Calculations on tetrakis(dimethylamido)hafnium adsorbed on a full inhibitor layer of (dimethylamino)dimethyl(3,3,3-trifluoropropyl)silane (bound by SiMe2(C2H4CF3)(NMe2) → SiC6H13NF3* + CH3*; 1.3 per nm²), less one molecule per cell, on W (110), bare (1.48 nm² of surface per supercell) with r²SCAN+rVV10 yield a shortest distance from the molecule's N to the surface's W of 2.28 Å, a shortest distance from the molecule's Hf to the surface's W of 2.94 Å, a height of the precursor's Hf above the undisturbed layer's top heavy atom of -2.3 Å and a net Bader charge of the adsorbed molecule of -0.36 e.